Q: What does DFT (r2SCAN) give for CaPdAl (P-62m, no. 189)?
A: The reflectance (450 nm) is 44 %, the reflectance (550 nm) is 65 %, the reflectance (633 nm) is 65 % and the reflectance (650 nm) is 66 %.

Q: What does DFT (r2SCAN) give for Y2Ni3PdGe4 (P-4m2)?
A: The reflectance (450 nm) is 42 %, the reflectance (550 nm) is 45 %, the reflectance (633 nm) is 55 % and the reflectance (650 nm) is 57 %.

Task: estimate the DFT (r2SCAN) result for La$_2$Ni$_2$Ga$_3$Sn (Cmmm, no. 65).
Answer: reflectance (450 nm) 43 %, reflectance (550 nm) 47 %, reflectance (633 nm) 48 % and reflectance (650 nm) 50 %

Task: estimate the DFT (r2SCAN) result for Pt$_2$Au (P-3m1, no. 164).
Answer: reflectance (450 nm) 64 %, reflectance (550 nm) 69 %, reflectance (633 nm) 73 % and reflectance (650 nm) 73 %